First-principles data

Q: What does EAM (force field) give for the (100) surface plane of ZrPd5Ag2 [I4/mmm, tetragonal] (film 6.0 angstroms in thickness)?
A: The γ_surf is 1.5 J/m².

Task: estimate the DFT-LDA result for the (110) surface plane of InSnBi [F-43m, cubic] (film 10.3 angstroms in thickness) (remark: doubtful: it includes the strain energy of another functional's geometry).
Answer: γ_surf 0.4 J/m²

Task: estimate the HISS result for the (110) surface plane of half-Heusler LiGaSi (film 10.3 angstroms in thickness) (remark: doubtful: it includes the strain energy of another functional's geometry).
Answer: γ_surf 1.2 J/m²

Task: estimate the GGA-PBEsol result for the (001) surface of Y2Al3Si2 [C2/m] (12.9 Å film).
Answer: γ_surf 1.4 J/m²

Q: What does vdW-DF3-opt1 give for the (001) surface plane of pseudobrookite-type Sc2TiO5 (film 5.0 angstroms in thickness) (remark: doubtful: it includes the strain energy of another functional's geometry)?
A: The γ_surf is 1.6 J/m².

Task: estimate the r²SCAN result for the (110) surface plane of ZrRuRhGa [F-43m, cubic] (film 11.0 angstroms in thickness).
Answer: γ_surf 2.1 J/m²

Q: What does HISS+SOC give for the (10-10) surface plane of FrSnAs [P6_3mc, hexagonal] (film 7.3 angstroms in thickness) (remark: doubtful: it includes the strain energy of another functional's geometry)?
A: The γ_surf is 0.4 J/m².

Task: estimate the r²SCAN result for the (11-20) surface of MgCuAs [P3m1] (8.2 Å film).
Answer: γ_surf 0.9 J/m²

Task: estimate the GGA-PBEsol result for the (001) surface of SrHN [Cmcm] (16.3 Å film).
Answer: γ_surf 0.3 J/m²

Q: What does GGA-PBEsol give for the (100) surface plane of Ni6SnTe2 [I4mm, tetragonal] (film 3.7 angstroms in thickness)?
A: The γ_surf is 1.3 J/m².

Task: estimate the HSE result for the (110) surface plane of TaRhCoZn [F-43m, cubic] (film 8.5 angstroms in thickness) (remark: doubtful: it includes the strain energy of another functional's geometry).
Answer: γ_surf 2.4 J/m²

Q: What does GGA-PBEsol give for the (0001) surface of Mg2Sc2Ag3 [R-3m] (21.3 Å film)?
A: The γ_surf is 0.8 J/m².

Task: estimate the HSE12s+SOC result for the (110) surface plane of MgPt2Al [P4/mmm, tetragonal] (film 6.1 angstroms in thickness) (remark: doubtful: it includes the strain energy of another functional's geometry).
Answer: γ_surf 1.6 J/m²

Task: estimate the MACE-MPA-0 (machine-learned potential) result for the (10-10) surface plane of YbCuBi [P6_3mc, hexagonal] (film 15.9 angstroms in thickness).
Answer: γ_surf 0.8 J/m²

Q: What does r2SCAN+D3(BJ)-ATM give for the (101) surface plane of Ba4Sr4Ca5 [I4/m, tetragonal] (film 16.5 angstroms in thickness) (remark: doubtful: it includes the strain energy of another functional's geometry)?
A: The γ_surf is 0.5 J/m².

Task: estimate the EAM (force field) result for the (010) surface plane of W3Mo2 [Fmmm, orthorhombic] (film 8.9 angstroms in thickness).
Answer: γ_surf 2.4 J/m²